Calculated properties

RPBE//rev-vdW-DF2 gives the reaction NiCp(NO)(g) + 12/5 SiH2Cl2(g) → NiSi(s) + 4/5 CpH(g) + 7/5 SiCl2(g) + CO(g) + 2 HCl(g) + NH3(g) (remark: this method missed its lab check, putting depositions too far uphill) an electronic reaction energy of 0.69 eV, a reaction free energy with each gas at 1 bar (200 °C) of -1.24 eV, a reaction free energy with each gas at 1 bar (300 °C) of -1.65 eV and a reaction free energy with each gas at 1 bar (400 °C) of -2.05 eV.
harmonic transition-state theory on rev-vdW-DF2 gives CH₃CH₂OH* → CH₃CHOH* + H* on Mo(110) precovered with 2.7 CH₂CHCH₂/nm² (1.12 nm² cell) (remark: this method missed its lab check on clean surfaces' barriers; any barrier to entering the layer is left out) a log10 of the reaction probability per collision from the gas (300 °C, if the layer doesn't block it) of -3.3.
BEEF-vdW on rescaled rev-vdW-DF2 geometries predicts that Cl penetration into CoSi₂(110) (Co/Si termination) (1.2 Cl atoms/nm², from its most stable site up to 2.15 Å deep to that 2.15 to 4.3 Å deep) (remark: not checked against measurements; metastable, as a structure with a displaced host atom lies over 1 eV lower; a lower route may have been missed; the saddle leads to a state with a displaced host atom; not the effective barrier, as the route passes a lower minimum that would trap the atom) has an energy of the saddle point relative to the starting site (without zero-point energy) of -0.01 eV.
ωB97X-D3(BJ) gives the gas-phase reaction Ru(C2H5)Cp(CO)2 + SiH(OSiH3)3 → RuH(C2H5)(CO)2 + Si(OSiH3)3(cyclo[CHCHCHCHCH]) (second reactant: a molecular model of a hydride; surface modeled: silica) a Si-C distance (new bond in the second product) of 1.87 Å, a Si-C Mayer bond order (new bond in the second product) of 0.98 and a Hirshfeld charge on the Si at the reaction site in the second product of 0.56 e.
HISS gives H interstitial near the Al₂O₃–Ge(001) interface (0.3 Å into the Ge from interface 2, the lower (001) face of Ge against Al2O3, bonded to 1 O at charge +1, bonded to 1 O at charge -1) (remark: one site in one model; one charge is only metastable; its rebonding leaves an atom further out short of a bond; the H stays a proton, with its electrons on the stack's own atoms; its depth differs with its charge; the same calculation in HSE06 missed its lab check) a transition level above valence band of Ge (0/-1) of -1.33 eV.
BEEF-vdW on rev-vdW-DF2 geometries predicts that an ordered monolayer of the phosphonic acid C6H6F9O3P (R-PO(OH)2 → RPO3H* + H*, R = 1H,1H,2H,2H-perfluorohexyl, H* on a surface anion) on clean TiO₂ anatase (101) (remark: this kind of calculation missed its lab check) has a packing density with the lowest energy per molecule (out of 2.07, 2.58 and 3.45) of 3.45 molecules/nm².
LAK on r2SCAN geometries gives a hydroxyl's H at interstitial H (charge +1) in non-crystalline In-Ga oxide of metal composition In:Ga = 1:5 (remark: such values missed their lab check, which had only other elements; a learned potential made the glass; some sites include a lasting rearrangement of the glass) a size of the quadrupole coupling C_Q of ²H (mean over 32 sites) of 0.223 MHz, a size of the quadrupole coupling C_Q of ²H (lowest of 32 sites) of 0.111 MHz, a size of the quadrupole coupling C_Q of ²H (highest of 32 sites) of 0.291 MHz, a scatter (1σ) of the size of the quadrupole coupling C_Q of ²H (over 32 sites) of 0.050 MHz, a size of the quadrupole coupling C_Q of ²H (mean over the 14 sites where its O is bonded to 2 Ga) of 0.228 MHz and a size of the quadrupole coupling C_Q of ²H (mean over the 5 sites where its O is bonded to 2 In and 1 Ga) of 0.253 MHz.
DD-PBE0 on HSE06 geometries predicts that the magnesium-magnesium pair (Mg(Al)–Mg(Al)) in α-Al₂O₃ (charge +1, spin 3/2, about C1 symmetry, nucleus: Mg with 6 O at 1.90 to 2.28 Å, part of the defect, 2.01 Å from the atom with the most spin) (remark: the ground state is unsure) has a quadrupole coupling eQVzz/h of ²⁵Mg of -8.58 MHz and a net spin on the atom (in its Voronoi cell) of 0.003 electrons.
r²SCAN predicts that an O atom (of a hydroxyl; neighbours Ga at 1.86 Å (which has 4 O), Zn at 1.97 Å (4 O); H at 0.986 Å; 0.99 Å from the defect) at interstitial H (charge +1; as a hydroxyl; nearest metals Ga at 2.4 Å, Zn at 2.4 Å, Ga at 2.7 Å, Ga at 2.7 Å and Zn at 2.9 Å) in non-crystalline Ga-Zn oxide of metal composition Ga:Zn = 1:1 (remark: not checked against measurements; a learned potential made the glass; includes a lasting rearrangement of the glass; without the cell's charged background, about 0.2 eV higher per unit of positive charge; with the core hole its sign may differ) has an initial-state O 1s binding-energy shift (relative to its element's mean in the defect-free film) of 0.57 eV and an initial-state O 1s binding-energy shift (relative to the same atom without the defect) of 0.86 eV.
ωB97M-V//r2SCAN+rVV10 predicts that EtOH adsorbed on bare Si(111), with adatoms and rest atoms (2×2) (coverage 0.65 per nm², intact) (remark: the same calculation in r2SCAN+rVV10 missed its lab check) has an adsorption energy (negative if bound) of -0.83 eV.
HSE06 on r2SCAN+rVV10 geometries predicts that Ti-doped polar orthorhombic HfO₂ (Pca2₁) with Ti on 6.25% of cation sites ((001) film at +1% biaxial strain, one quasi-random Hf30Ti2O64 cell, uniform polarization reversal with oxygen crossing the cation planes, through Pbcm) (remark: not checked against measurements) has a switching barrier of 193.3 meV per formula unit.
r2SCAN ΔSCF on r2SCAN+rVV10 geometries predicts that a Si atom (in Cl5Si2; bonded to 3 Cl and Si) of reacted Si2Cl6 (split into Cl5Si2 (on Al) and Cl (on Al)) on clean Al(111) (coverage 0.91 per nm²) (remark: its lab check passed, but had no case like this; other products may be lower; a charge-transfer final state, so the main line may lie higher) has a core-level Si 2p3/2 binding energy (from the Fermi level, calibrated to one measured line) of 102.39 eV.
transition-state theory on HSE06-D3(BJ)//r2SCAN+rVV10 with a ωB97M-V cluster correction gives the reaction O-GaEt(OH)* + H2O → O-Ga(OH)2* + C2H6 (co-reactant's ligand exchange; following O-H* + GaEt3 → O-GaEt2* + C2H6 and then O-GaEt2* + H2O → O-GaEt(OH)* + C2H6; the grafted Ga is bonded to one O and one OH of the surface) on α-cristobalite SiO2(101) with 4.9 single silanols per nm² (1.63 nm² cell) (remark: r2SCAN+rVV10 missed its lab check on barriers; a higher saddle may lie on the way) a log10 of the rate of crossing the barrier in s⁻¹ (from the gas at 1 Torr, per free site, 200 °C) of -9.0, a log10 of the rate of crossing the barrier in s⁻¹ (from the gas at 1 Torr, per free site, 300 °C) of -7.0, a log10 of the rate of crossing the barrier in s⁻¹ (from the gas at 1 Torr, per free site, 400 °C) of -5.6, a log10 of the rate constant of crossing the barrier in s⁻¹ (from the adsorbed state, 100 °C) of -13.0, a log10 of the rate constant of crossing the barrier in s⁻¹ (from the adsorbed state, 200 °C) of -7.3 and a log10 of the rate constant of crossing the barrier in s⁻¹ (from the adsorbed state, 300 °C) of -3.7.
LAK on r2SCAN geometries gives an O atom (bonded to 4 Zn; 2.89 Å from the defect) at an O vacancy (charge 0; the missing O was bonded to 4 Zn; nearest metals Zn at 1.6 Å, Zn at 1.7 Å, Zn at 1.8 Å, Zn at 2.0 Å and Zn at 3.4 Å) in non-crystalline In-Zn oxide of metal composition In:Zn = 1:5 (remark: such values missed their lab check; a learned potential made the glass) a quadrupole coupling C_Q of ¹⁷O of 1.96 MHz.
r2SCAN-D4//ωB97X-D3(BJ) predicts that the exchange reaction Ti(C₂H₅)₂F₂(g) + Zn(C₂H₅)₂(g) → Ti(C₂H₅)₃F(g) + Zn(C₂H₅)F(g) (remark: not checked against measurements) has a reaction enthalpy at 298 K of 109.0 kJ/mol.
r2SCAN molecular dynamics predicts that the recoil ejection of HfF from the surface of initially bare amorphous HfO₂, with O replaced by 2 F at 7.5 per nm² (kick along the outward normal to the group HfF as a whole, which has 1 Hf-O and 5 Hf-F bonds to the surface and whose Hf lies 2.21 Å below the highest atom, 1.19 nm² cell at 0 K, one trajectory after a recoil of 15.19 eV, the departing fragment being the kicked atoms with any ligands that hung on them, less any that have broken away) (remark: may be off, as the trajectory didn't conserve energy well; a learned potential made the glass) has a greatest force pulling the departing fragment back of 6.61 eV/Å and a rise of the departing fragment at the greatest force of 1.34 Å.
PBEsol on HSE06 geometries gives the magnesium-silicon pair (Mg(Zr)–Si(Zr)) in monoclinic ZrO₂ (P2₁/c, no. 14) (charge -1, spin 1/2, about C1 symmetry, nucleus: Zr with 7 O at 2.04 to 2.30 Å, 2.15 Å from the atom with the most spin) (remark: this charge is never the stable one; the isotropic part lacks core polarization) an axial ⁹¹Zr hyperfine coupling b (A∥ = a + 2b) of -0.73 MHz.
r2SCAN ΔSCF on r2SCAN+rVV10 geometries gives a C atom (bonded to O and Co, and to 3 Ru of the surface; one of 4 alike) of intact adsorbed dicobalt hexacarbonyl tert-butylacetylene on clean Ru(0001) (coverage 0.63 per nm²) (remark: not checked against measurements; partly dissociated, with a bond stretched by over 18%) a core-level C 1s binding-energy shift (relative to C bonded to O and Co in gaseous CCTBA, a mean over 6 such atoms, after adding the adsorbate-free surface's work function) of -2.94 eV, an initial-state part of the C 1s shift (relative to C bonded to O and Co in gaseous CCTBA, a mean over 6 such atoms, after adding the adsorbate-free surface's work function) of 0.15 eV and a final-state (screening) part of the C 1s shift (relative to C bonded to O and Co in gaseous CCTBA, a mean over 6 such atoms, after adding the adsorbate-free surface's work function) of -3.09 eV.
LAK ΔSCF on r2SCAN geometries predicts that an O atom (neighbours Zn at 1.87 Å (which has 3 O), Zn at 1.94 Å (4 O), Zn at 2.03 Å (4 O), Zn at 2.14 Å (4 O); 2.28 Å from the defect) at an O vacancy (charge +2; the missing O was bonded to 1 In and 2 Zn; nearest metals Zn at 2.1 Å, Zn at 2.1 Å, In at 2.5 Å, In at 3.4 Å and Zn at 3.5 Å) in non-crystalline In-Zn oxide of metal composition In:Zn = 1:1 (remark: not checked against measurements; a learned potential made the glass; without the cell's charged background, about 0.2 eV higher per unit of positive charge) has a core-level O 1s binding-energy shift (relative to its element's mean in the defect-free film) of 0.60 eV.
binary-encounter-Bethe (BEB) theory on G0W0 levels//ωB97X-D3(BJ) predicts that gaseous SbCl (name: antimony monochloride) (remark: not checked against measurements) has an electron energy at the peak of the ionization cross section of 56 eV.
r2SCAN+rVV10 on r2SCAN geometries predicts that the recoil ejection of H from the surface of β-Si3N4(0001) with 6.0 F and 6.0 NH per nm² (kick 50° from the outward normal at a random open azimuth to the H atom, which has 1 H-N bond to the surface and lies 0.45 Å below the highest atom, 1.50 nm² cell at 0 K) (remark: not checked against measurements) has a frozen-atom removal energy (to take neutral H far away with every atom frozen) of 5.05 eV.
HSE06 on r2SCAN geometries predicts that an O atom (of a hydroxyl; neighbours Zn at 2.03 Å (which has 4 O), Zn at 2.07 Å (5 O), Zn at 2.24 Å (4 O); H at 0.993 Å; 0.99 Å from the defect) at interstitial H (charge -1; as a hydroxyl; nearest metals Zn at 2.2 Å, Zn at 2.3 Å, Zn at 2.3 Å, Zn at 2.4 Å and Zn at 2.5 Å) in non-crystalline Ga-Zn oxide of metal composition Ga:Zn = 1:5 (remark: such values missed their lab check; a learned potential made the glass; it may ionize in a larger cell; metals trap two of the electrons, and in HSE06 such forms are almost never as stable as charge +1) has a quadrupole coupling C_Q of ¹⁷O of -4.95 MHz and a field-gradient asymmetry η of 0.49.
rev-vdW-DF2//r2SCAN+rVV10 predicts that the etch step *OH + *OH → *O + H2O(g) (H2O forming from OH and a neighbouring OH; once the site has reacted with 2 HF) on β-Ga₂O₃(010) (clean surface) (1.37 nm² cell) (remark: not checked against measurements; the initial surface may have a lower form; the product is barely a minimum; the surface is metastable, as it has a lower form) has a reaction energy (to the adsorbed products, before desorption) of 1.60 eV.
ωB97M-V//ωB97X-D3(BJ) predicts that gaseous MnCp(CO)2(CNMe) (name: dicarbonyl(cyclopentadienyl)(methyl isocyanide)manganese) (remark: not checked against measurements; the double hybrid and the other functionals disagree) has a vertical ionization energy of 6.76 eV and an adiabatic ionization energy of 6.38 eV.